DD-RSH-CAM predicts that HgZn5Se3Te3 (P3m1) has a theoretical widest band gap in the vicinity of the Fermi level of 1.537 eV and a theoretical gap between the highest occupied and lowest unoccupied levels of 1.537 eV. r2SCAN meta-GGA predicts that Hf substituting for Ta (site 2 of 4) in Ta4WTiC6 (P3m1) (1 in 16) has a lattice constant a of 3.136 angstrom, a c of 15.33 angstrom, an average bond length at the dopant site (6 nearest neighbors) of 2.256 angstrom and a volume change per atom of 0.450 %. DFT (PBEsol) gives an AuPd₂Pt(101̄0) slab (R3̄m) (thickness t = 8.0 Å) an electronic density of states near the Fermi level (within about 0.2 eV) of 1.499 states/eV per atom. r2SCAN meta-GGA predicts that the (110) surface of HfZr2Ag (P4/mmm) (4.4 Å film) has a surface energy of 1.62 J/m².